Calculated properties

TiO2:La,F (rutile, 1 La_Ti + 1 F_O in 16 f.u.), lowest-energy configuration in the search, zero-stress geometry, symmetry Cm | PBEsol (remark: not checked against measurements; the rutile cell is partly reconstructed; the rutile cell can't hold a distortion that may lower it) | min. optical phonon freq. at Γ (48 atoms/cell, no NAC): 40 cm⁻¹ | highest zone-centre optical phonon frequency in the 48-atom cell without LO-TO splitting: 811 cm⁻¹
the reaction SiI2OH* → SiI2* + OH* on Si-terminated Mo3Si(110) | rev-vdW-DF2 (remark: not checked against measurements) | ΔE_rxn (species adsorbed separately): 0.40 eV
non-crystalline Ga-Zn oxide of metal composition Ga:Zn = 1:1, O atom (neighbours Ga at 1.87 Å (which has 3 O), Ga at 1.93 Å (5 O), Zn at 2.10 Å (4 O), Zn at 2.21 Å (5 O); 2.3 Å from the defect) at an O vacancy (charge +1; the missing O was bonded to 1 Ga and 2 Zn; nearest metals Ga at 1.8 Å, Zn at 2.1 Å, Zn at 2.2 Å, Ga at 2.9 Å and Ga at 3.3 Å) | LAK on r²SCAN geometries (remark: a learned potential made the glass; this form is never the stable one in HSE06) | s-orbital spin population in the atom's PAW sphere: 0.009 electrons | p-projected spin density integrated over the atomic PAW sphere: 0.094 electrons
dissociative electron attachment to gas-phase IrH(PF3)2 forming PF3⁻ and IrH(PF3) | ωB97M-V//ωB97X-D3(BJ) (remark: not checked against measurements) | 0 K thermochemical threshold energy: 2.32 eV